V_O+NH defect near the interface of monoclinic-phase HfO2(001) on amorphous SiO2, d_int = 2.0 Å (in a-SiO2, from interface #1); HISS (remark: one site in one model; includes a wider rearrangement of the stack; not checked against measurements); binding energy (positive if bound) relative to a free NH radical (Fermi level at the VBM of monoclinic HfO2) 5.01 eV